Calculated properties

## hexagonal diamond Sn [P63/mmc], (0001) surface, 15.1 Å film, hydrogen-capped
PBEsol results
density of electronic states g(E) within roughly 0.2 eV on either side of the Fermi level: 0.028 states/eV per atom
γ (relative to bulk and molecular H2): 0.374 J/m²

## CoPt [Pmma]
MEAM (force field) results
lowest zone-centre optic mode frequency (negative when imaginary): 85.34 1/cm

## MgAl5 [P2/m]
PBE results
lattice parameter a: 5.065 Å
b-axis lattice constant: 2.932 Å
cell parameter along the c axis: 7.040 Å
mass density: 2.529 g cm⁻³
mean nearest-neighbor separation: 2.852 Å
mean Mg–neighbor distance (12 nearest neighbors): 2.932 Å

## BiS3Sb3Te3, atomically thin sheet
r2SCAN results
remark: doubtful
VBM depth below vacuum: 5.5 eV

## scandium indium nitride (Sc2InN3) [P-3m1], Si_N center (next to 3 In and 3 Sc), site fraction 1/12
MACE-MPA-0 (machine-learned potential) results
substitution energy: 4.5 eV

## B3 AlAs(110), film thickness 14.1 Å
HSEsol results
theoretical minimum vertical band gap: 2.038 eV
measured: bulk AlAs (zincblende, F-43m): smallest direct gap = 3.03 eV (300 K, excitonic gap, high impurity content, photoluminescence)

## Mo4S3Se4Te, atomically thin sheet
PBE results
remark: doubtful
VBM depth below vacuum: 5.3 eV

## Ge2NOP [Cc]
PBEsol results
lowest zone-centre optic mode frequency (negative when imaginary): 93.48 1/cm
orientationally averaged electronic relative permittivity ε_r,∞: 6.622
isotropically averaged refractive index n(λ → ∞): 2.573